Calculated properties

MnSe in P-43m by r²SCAN+rVV10 -> energy of the FM state above the lowest magnetic order (collinear or noncollinear) 355 meV per magnetic atom
rhombohedral ordered Mg0.8Zn0.2S in R-3m, rhombohedral by r²SCAN+rVV10 -> mass density 3.12 g/cm3, energy above the convex hull of competing phases 64 meV/atom, cohesive energy 3.92 eV atom⁻¹
LiAlS2 in Pna21 by r²SCAN+rVV10 -> mass density 2.07 g/cm3, energy above the convex hull of competing phases -77 meV/atom, cohesive energy 4.35 eV atom⁻¹
KNa4F5 in C2/m by r²SCAN+U -> V/N 13.5 Å³/atom